Computed values

Compound  Symmetry  Case  Method  E$_{form}$ [eV atom⁻¹]  observed
CaNb$_{4}$O$_{8}$  Cm, No. 8  -  r2SCAN+rVV10  -2.92  -
CuPdSe2  Pmna  -  r²SCAN  -0.26  -
VMo3  Fm-3m  -  r²SCAN  -0.10  -
Nb$_{5}$Se$_{2}$  I4/mmm, No. 139  -  r2SCAN+D4  -0.53  -
Ti$_{5}$Te$_{4}$  I4/m, No. 87  no spin  r2SCAN+rVV10  -0.79  -
AlB2-type tantalum diboride  -  -  r²SCAN  -0.68  formation enthalpy = -209.2 kJ/mol (hexagonal, 298 K)
Pb$_{6}$GeO$_{8}$  F-43m, No. 216  -  r²SCAN  -1.38  -
BiTe2  C2/m  -  r2SCAN+rVV10  -0.17  -
Ca$_{2}$CdTe$_{3}$  Cc, No. 9  -  r2SCAN+rVV10  -1.21  -
Ac$_{2}$InTe  Fm-3m, No. 225  -  r2SCAN+rVV10  -0.90  -
Ba$_{4}$Sb$_{4}$S$_{11}$  Pnnm, No. 58  -  r2SCAN+rVV10  -1.29  -
Mn$_{24}$Si$_{8}$O$_{32}$BrF$_{15}$  P1, No. 1  -  r2SCAN+U  -2.63  -